DFT results

- reaction Mo(Cp)* + O* → Mo* + cyclo[CH(O)CHCHCHCH]* on Mo(110): harmonic transition-state theory on rev-vdW-DF2 (remark: this method missed its lab check on barriers; an adsorbate's ring lies on the surface, and has nearly left its metal; the saddle has no imaginary mode on a rigid slab; the saddle is only one stage's, and another may be higher; a lower path, on which other bonds change too, may exist; the barrier may be far too high, as the path may not begin at the reactant's lowest pose; DFT didn't follow the whole path) log10 k_fwd (s⁻¹ per site, unit coverages) at 200 °C -12.5, log10 k_fwd (s⁻¹ per site, unit coverages) at 300 °C -8.2, log10 k_fwd (s⁻¹ per site, unit coverages) at 400 °C -5.2
- a-In-Ga-O (cation ratio In:Ga = 1:2), O atom (neighbours Ga at 1.82 Å (which has 4 O), In at 2.12 Å (6 O), In at 2.15 Å (6 O)), quenched sample no. 6, free of defects: HSE06 ΔSCF on r2SCAN geometries (remark: not checked against measurements; a learned potential made the glass) oxygen 1s core-level binding energy minus its mean value in the film without defects -0.74 eV